Calculated properties

rev-vdW-DF2 gives the band of the antisymmetric Si-O stretch of O bonded to two Si (one mode per cell) at the reacting site before the step O-SiMe3* + BCl3 → O-BCl2* + SiMe3Cl (earlier: SiMe3(NMe2) binds at O-H and loses NMe2 as HNMe2) on (101)-oriented alpha-cristobalite SiO$_{2}$ with 4.9 Q3 Si-OH surface sites per nm² (cell area 1.6 nm²) (remark: such values missed their lab check in r2SCAN+rVV10) a harm. freq. of 1043 cm⁻¹.